DFT results

crystal  symmetry  system  method  energy relative to the unstrained structure [meV/atom]  mean in-plane stress σ_∥ (positive = tensile) [GPa]
AlB3N3P  No. 8  (001) plane strained biaxially by +3%, remaining dimensions unchanged  DFT (PBEsol)  21.34  11.08
TiWC  No. 156  (10-10) plane strained biaxially by +2%, remaining dimensions unchanged  SevenNet-0 (machine-learned potential)  17.00  10.22
NbTi3O8  Pmm2  +2.4% biaxial strain in the (010) plane  r2SCAN meta-GGA  11.37  4.514
β-silicon nitride  No. 176  (11-20) plane strained biaxially by +1.6%, remaining dimensions unchanged  PET-OMAD-S (machine-learned potential)  9.167  8.453